Computed values

[DFT (r2SCAN)] Gd7HfV7SiO32(110) slab (space group I222, #23): surface formation energy = 0.7 J m⁻²
[DFT (r2SCAN)] GaZr4N3 (space group P63/mmc): G = 120 GPa, elastic modulus = 298 GPa
[DFT (r2SCAN)] LiPrSi2O6 (space group C2/c, #15): cell volume per atom = 12 A^3/atom
[DFT (r2SCAN)] K2Sn2O3(201) slab (space group I2_13, #199): r2SCAN E_ads(NH3, molecular) = -1.16 eV
[hybrid DFT (HSE06)] Bi2GeO4(SO4) (space group I-4, #82): calculated min. direct gap = 4.30 eV, calculated band gap with SOC = 3.38 eV, volumetric mass density = 7.29 g/cm3, formation energy with respect to competing phases = 98 meV/atom
[DFT (r2SCAN)] La8(CN2)3N6(2-1-12) slab (space group P-31m, #162) (remark: on (2−1−12), C next to La, H to La and N): CH4 dissociation barrier starting from the gas-phase molecule at the r2SCAN level = 0.54 eV, r2SCAN E_act for CH4_ads dissociation = 0.70 eV, energy of the CH4 dissociation transition state with the r2SCAN functional = 0.54 eV
[the study of adsorption in BEEF-vdW (on RPBE's structures)] NiCo3Sn6Te6 (space group R-3), (10-11) surface, slab: large: BEEF-vdW ensemble uncertainty in the H adsorption energy = 0.08 eV, BEEF-vdW ensemble uncertainty in the O adsorption energy = 0.34 eV, σ_BEEF-vdW(ΔE_ads(H) − ΔE_ads(O)) = 0.33 eV
[RPA, on RPBE's structures] HfZrC2(10-14) slab (space group R-3m, #166), sites: 1: RPA adsorption energy of H = -0.50 eV, RPA adsorption energy of Cl = -0.76 eV, hydrogen adsorption energy minus chlorine adsorption energy within the random-phase approximation (RPA) = 0.26 eV